Simulation summary

According to r2SCAN meta-GGA, rhombohedral AlCr₃Ta₂ [R3̄m, no. 166] has a mean interband ε″ (800–2500 nm) of 47.
According to r2SCAN meta-GGA, orthorhombic Al₄NiSr [Pmma, no. 51] has a mean interband ε″ (800–2500 nm) of 28.
According to r2SCAN meta-GGA, orthorhombic Al₂ZnPt₂PdZr₃ [Amm2, no. 38] has a mean interband ε″ (800–2500 nm) of 27.
At the r2SCAN meta-GGA level, orthorhombic Al₂PdZr [Cmcm, no. 63] shows a mean interband ε″ (800–2500 nm) of 24.
At the r2SCAN meta-GGA level, ScZrGe [I4/mmm] shows a mean interband ε″ (800–2500 nm) of 24.
At the r2SCAN meta-GGA level, tetragonal Ni₂LaSi₃ [I4/mmm, no. 139] shows a mean interband ε″ (800–2500 nm) of 31.
According to r2SCAN meta-GGA, orthorhombic Pd₄Y₃Si₄ [Immm, no. 71] has a mean interband ε″ (800–2500 nm) of 20.
At the r2SCAN meta-GGA level, tetragonal Cu₂USi₂ [I4/mmm, no. 139] shows a mean interband ε″ (800–2500 nm) of 35.